Simulation summary

[r²SCAN] H diffusion along the Σ17 (410)[001] symmetric tilt grain boundary in fcc Cu (remark: this method missed its lab check): Arrhenius activation energy for diffusion along [001], including any point-defect formation term = 0.16 eV, Arrhenius activation energy for diffusion along [1-40], including any point-defect formation term = 0.55 eV, minimum activation energy over directions, referenced to bulk diffusion = -0.20 eV, activation energy in the easiest direction minus the bulk value, plus the segregation energy = -0.47 eV
[RPBE] Cl diffusing along the (10-11)[1-210] STGB of hcp Ru (remark: the same calculation in r2SCAN missed its lab check): Arrhenius activation energy for diffusion along [1-210], including any point-defect formation term = 2.41 eV, Arrhenius activation energy for diffusion along [10-1-2], including any point-defect formation term = 3.47 eV, minimum activation energy over directions, referenced to bulk diffusion = -1.41 eV, activation energy in the easiest direction minus the bulk value, plus the segregation energy = -2.02 eV